DFT results

r²SCAN gives FrSc(CO3)2 in C2/c, #15 a ΔHf of -2.22 eV per atom.
r²SCAN predicts that Heusler Co2VSi has a ΔHf of -0.47 eV per atom.